Crystal & Symmetry & System & Theory & Remark & Result \\
\hline
ZrO$_2$ (Pca2₁) doped with Si at 6.25% of the cation sublattice & - & (111) film, biaxial strain ε = +1%, one quasi-random cation arrangement in a Zr$_{30}$Si$_2$O$_{64}$ cell & r2SCAN+rVV10 & the polar phase is strongly distorted & average Born effective charge of Si 4.09 e; average Born effective charge of Zr 5.34 e; average Born effective charge of O -2.63 e \\
C$_2$H$_2$ adsorbed on α-cristobalite SiO$_2$(101) with 4.9 × 10¹⁴ single silanols per cm² & - & coverage 0.61 per nm², reacted: C2H3O (with OH from the surface, on Si) & r2SCAN+rVV10 & this method missed its lab check; other products may be lower & ΔE$_{ads}$, reactive, from the gas phase (exothermic < 0) -0.78 eV \\
aluminum nitride & - & In$_{Al}$, charge state 0, orientational average & r2SCAN + T-matrix and Boltzmann transport & this method missed its lab check & critical defect concentration for a 10% drop in κ$_L$ at 300 K 2.5e+18 per cm³; critical defect concentration for a 50% drop in κ$_L$ at 300 K 5.7e+19 per cm³ \\
amorphous Si$_3$N$_4$ with 4.3×10¹⁴ cm⁻² NH$_2$ and 4.3×10¹⁴ cm⁻² NH & - & reaction aniline → NHPh* + H* (by N-H scission, opening one of the surface's Si-N bonds), 10 Pa gas pressure, 1.16 nm² cell & transition-state theory on r2SCAN+rVV10 & this method missed its lab check on sticking probabilities; its edge-sharing tetrahedra may be unusually reactive; one patch of a glass that a learned potential made; the slab has a lower form & log10 of the reverse rate constant in s⁻¹ at 250 °C 0.0 \\
SiClI$_3$/TiSi$_2$(021) adsorption system (C49 phase, Si outermost layer, axes ordered a < c < b) & - & - & optB88-vdW//rev-vdW-DF2 & the same calculation in rev-vdW-DF2 missed its lab check; some starts fell apart, so it may be short-lived & surface binding energy of the adsorbate, E$_b$ (negative if bound) -0.73 eV; ΔE$_f$ [HCl(g)/SiH$_4$(g)/HI(g)/H$_2$(g) reference] -3.56 eV \\
BO* + * → B* + O* on Al/Ir-terminated IrAl(110), with * a surface site & - & - & harmonic transition-state theory on RPBE//rev-vdW-DF2 & - & lg(k$_{fwd}$/s⁻¹) at 200 °C -7.8; lg(k$_{fwd}$/s⁻¹) at 300 °C -4.2; lg(k$_{fwd}$/s⁻¹) at 400 °C -1.7; log10(k$_{rev}$/s⁻¹) at 300 °C, per site at unit coverages 5.7 \\
O vacancy with one H inside, in amorphous InGaO (cation ratio In:Ga = 3:1) & - & - & HISS & a learned potential made the glass; not checked against measurements; leaves out sites that trap nothing; some of its traps are shallow in r2SCAN, and may ionise in a larger cell & σ of ε(+1/-1) over sites 0.40 eV; std. dev. of ε(+1/-1) across sites, each charge state taken after any hop to lower energy 0.42 eV \\
molybdenum & Im$\bar{3}$m, no. 229 & step along [-111] on the (211) surface, unreconstructed, monatomic step, from vicinal (734), terrace width 15.5 Å & LDA on rescaled PBEsol geometries & such dipoles came out smaller than the few measured ones & dipole moment per step-edge period μ$_{step}$ (positive for a work function decrease) -0.045 D \\
amorphous InGaZnO4 of low density (4.75 g/cm³) & - & O atom (bonded to 1 In, 1 Ga and 1 Zn; 3.50 Å from the defect) at an O vacancy (charge 0; the missing O was bonded to 2 In, 1 Ga and 1 Zn; nearest metals Zn at 1.8 Å, Ga at 1.9 Å, In at 2.6 Å, In at 2.6 Å and Ga at 3.3 Å) & LAK on r2SCAN geometries & such values missed their lab check; a learned potential made the glass & ¹⁷O QCC (C_Q) 4.05 MHz \\
hexagonal lanthana & P$\bar{3}$m1, no. 164 & Ag$_{i}$ & DD-RSH-CAM & a lower state may be missing; less sure for a partly filled d or f shell; r2SCAN misplaces the host's 4f levels; a charge may not be stable; the host's gap may be too wide; this method missed its lab check & (+3/+2) CTL above the VBM 1.12 eV; (+3/+2) CTL below the CBM 5.16 eV; (+2/+1) CTL above the VBM 1.29 eV; (+2/+1) CTL below the CBM 5.00 eV \\
Ar–Y pair (neutral atoms, isolated) & - & lowest electronic state found, head-on collision, vs. center-of-mass energy & scalar-relativistic PBE0 & not checked against measurements & distance of closest approach at 1000 eV 0.546 angstrom; distance of closest approach at 3000 eV 0.3732 angstrom \\
monoclinic (P21/c) ZrO2 with Y on 6.25% of the cation sites, Ga on 6.25% of the cation sites and compensating vacancies on 3.12% of the O sites & - & stress-free, one quasi-random Zr28Y2Ga2O62 cell & r2SCAN+rVV10 & not checked against measurements & bulk modulus (Voigt–Reuss–Hill average) 155 GPa; Hill-averaged shear modulus 83 GPa \\
adsorbed HF on bare W(110) & - & coverage 0.88 per nm², reacted: split into F (on W) and H (on W), 1 F-H bond opened & r2SCAN+rVV10 & this method missed its lab check; other products may be lower & ΔE$_{ads}$, reactive, from the gas phase (exothermic < 0) -2.18 eV \\
Cu(111) + 13.7 F/nm² (adsorbed on the bare surface) & - & reaction HF(g) → F(surface) + 1/2 H2(g), 0.66 nm² surface cell & r2SCAN+rVV10 & this method missed its lab check; a rebuilt layer, which a real surface needn't reach & average reaction energy from zero to this coverage -0.16 eV \\
layered hexagonal AlN co-doped with 16.7 cat% Ca and 16.7 cat% Hf, held flat & - & stress-free, Al$_{32}$Ca$_8$Hf$_8$N$_{48}$ SQS supercell, one configuration & HSE06 on r2SCAN+rVV10 geometries & not checked against measurements & relative energy with respect to the wurtzite phase 158.0 meV per formula unit \\
yttrium-doped wurtzite Al$_{0.67}$Sc$_{0.33}$N (16.7% of cation sites) & - & fully relaxed, single Al$_{24}$Sc$_{16}$Y$_8$N$_{48}$ SQS, single domain & LDA & not checked against measurements & piezoelectric stress coefficient e$_{33}$ 3.37 C/m²; piezoelectric stress coefficient e$_{31}$ -0.91 C/m²; piezoelectric stress coefficient e$_{15}$ -0.24 C/m²; thin-film piezoelectric stress constant e31,f (clamped) -3.95 C/m² \\
tetragonal (P42/nmc) ZrO2 with Ta on 12.5% of the cation sites and compensating vacancies on 3.12% of the cation sites & - & stress-free, one quasi-random Zr27Ta4O64 cell & r2SCAN+rVV10 & - & effective coordination number around Ta 5.6; mean bond length around Ta 1.987 angstrom; effective coordination number around Zr 6.7; mean bond length around Zr 2.149 angstrom; effective coordination number around O 3.1; mean bond length around O 2.123 angstrom \\
La-substituted ZnO (P63mc, Zn-site dopant fraction 6.25%, dopant concentration 2.6×10²¹ cm⁻³) & - & neutral dopants in a periodic supercell, undoped r2SCAN lattice parameters, without SOC & LAK on r2SCAN geometries & not checked against measurements & impurity scattering potential for electrons (rms matrix element times cell volume) at q = 0.60 Å⁻¹ and 1.05 eV from the conduction band edge 55 eV Å³ \\
BPSG (Si$_{28}$B$_6$P$_4$O$_{75}$ model, Si:B:P = 14:3:2) & - & reaction B-O + H2 → B-H + H-O of one molecule with one B-O bond, for one 1.37 Å B–O bond chosen for a low-energy transition state, attacked B bonded to 3 O, leaving O bonded to 1 B and 1 Si with a bond angle of 129° & PBE0-D3(BJ) on r2SCAN+rVV10 geometries & not checked against measurements; the glass is a bond-switching model & energy of the pre-reaction complex relative to the gas-phase molecule and the bare glass 0.36 eV \\
gas-phase dissociative electron attachment e⁻ + GaHEt → GaH⁻ + C2H5 & - & - & B2GP-PLYP-D3(BJ)//ωB97X-D3(BJ) & not checked against measurements & 0 K thermochemical threshold energy 1.22 eV \\
the second transition state in the aqueous oxidation of the Si-Ge bond of SiH2(GeH3)-GeH3 (a cluster model of SiGe) by H2O2 & - & 3 further explicit waters, etchant at 1 mol/L, multistep oxidation; at this point: Ge-O forms, Si-Ge breaks, O-O breaks and H transfer & B3LYP-D4/C-PCM & - & length of the Si–Ge bond to the leaving group 2.544 angstrom; magnitude of the imaginary frequency ν‡ 309 cm^-1 \\
missing oxygen atom near the interface of o-Hf$_{0.5}$Zr$_{0.5}$O$_2$(100) on a-Al$_2$O$_3$ & - & 0.0 Å into the amorphous Al2O3 from interface 1, at a site bonded to 2 Al + 1 Hf + 1 Zr, Fermi level at the VBM of orthorhombic Hf0.5Zr0.5O2, against O2 molecules & r²SCAN & one site in one model; a lower structure may be missing; not checked against measurements & formation energy of the +2 charge state -0.57 eV \\
bare wurtzite ZnO(10-10) & - & surface Zn atom (bonded to O, and to 2 N of the adsorbate; 1.5 Å above the adsorbate-free surface's top heavy atom) beside the adsorbed product of the step Hf(NMe2)3* → Hf(NMe2)2* + NMe2* (earlier: Hf(NMe2)4 dissociates at its bond to NMe2), coverage 0.75 per nm² & HSE06 ΔSCF on r2SCAN+rVV10 geometries & its lab check passed, but had no case like this; the product may have lower forms & E$_B$(Zn 2p3/2) − E$_B$(substrate Zn 2p3/2) 1.46 eV \\
elementary step RhCl(PF$_3$)* + * → RhCl* + PF$_3$* on Rh(211) & - & - & rev-vdW-DF2 & this method puts whole depositions too far uphill & ΔE$_{rxn}$ (species adsorbed separately) -0.22 eV \\
NO adlayer on the Si-terminated ZrSi$_2$(021) surface (c < a < b) & - & surface cell area 0.92 nm² & rev-vdW-DF2 & not checked against measurements; the surface itself rearranges; at best metastable in rev-vdW-DF2 & average E$_{ads}$ at 2.2 adsorbates/nm², negative for exothermic adsorption -2.83 eV; average E$_{ads}$ at 7.6 adsorbates/nm², negative for exothermic adsorption -2.54 eV; average E$_{ads}$ at 10.9 adsorbates/nm², negative for exothermic adsorption -2.32 eV \\
adsorbed SiF on Si-terminated Mo$_3$Si(110) & - & - & rev-vdW-DF2 & - & smallest bond length between Si of the adsorbate and Mo of the surface 2.49 angstrom; shortest bond between an Si atom of the adsorbate and an Si atom of the surface 2.49 angstrom; length of the F–Si bond in the adsorbed state 1.61 angstrom \\
NiSi2 & Fm-3m & (111) surface, outer planes as cut: Si/Si/Ni/Si at depths of 0.0/1.6/2.4/3.1 Å & optB88-vdW//rev-vdW-DF2 & not checked against measurements; in this method the crystal is unstable against its neighbouring phases & E$_{surf}$ (at mid-range chemical potentials) 1.4 J m-2 \\
N on the O sublattice at the 180° domain boundary on (010) in polar orthorhombic HfO$_2$ (Pca2_1, No. 29) & - & DW type: tetragonal pattern conserved with no polar-layer offset, charge: -1, defect position in nonpolar parent cell: (0.25, 0.75, 0.25), site: 3-fold O, DW area per defect: 106 Å² & PBEsol on r2SCAN+rVV10 geometries & not checked against measurements; uncorrected for its images' field, which can attract the wall & E$_b$ to the domain wall (positive if attractive) 0.139 eV; absolute value of the defect energy difference between the two domains 0.003 eV \\
SrTiO$_3$ in its perovskite form & - & (110) film at +2% biaxial strain, space group Cc, pseudocubic axes a ≤ b, single domain at 0 K and fixed strain & GGA-PBEsol & the same calculation in r2SCAN+rVV10 missed its lab check; the cell is polar, so this may be a frozen ferroelectric's response; omits the quantum motion that keeps real SrTiO3 non-polar & average static dielectric constant 98.1; out-of-plane static κ 98.9; total (electronic + ionic) dielectric constant along a 104; static permittivity in the b direction 104; static relative permittivity along the c axis 86.8 \\
CH$_3$CCHCCH$_2$ on Al-terminated theta-phase CuAl$_2$(001) with a preadsorbed oxygen density of 10.9 × 10¹⁴ atoms/cm² & - & surface cell area 1.46 nm² & rev-vdW-DF2 & the surface itself rearranges; the layer rearranges into a higher form than its reference, and a lower one may exist; the layer has a lower arrangement that the search missed; may include a further rebuilding of the surface & q$_{ads}$ (Bader) -2.94 e; work-function difference between the surface with and without the adsorbate -0.42 eV; harmonic ν$_{max}$ of the adsorbate 2997 cm^-1 \\
A15 Mo3Ge & Pm-3n & r2SCAN structure & r²SCAN & - & ρ₀λ figure of merit in the constant-mean-free-path approximation 9.42 ×10⁻¹⁶ Ω m² \\
an O vacancy near the interface of SiO2 on Si3N4 & - & 0.4 Å into the amorphous Si3N4 from interface 2, at a site bonded to 2 Si, Fermi level at the VBM of amorphous Si3N4, against O2 molecules & HSE06 & one site in one model; not checked against measurements & formation energy of the +2 charge state 4.55 eV; formation energy of the +1 charge state 5.72 eV; formation energy of the 0 charge state 5.79 eV \\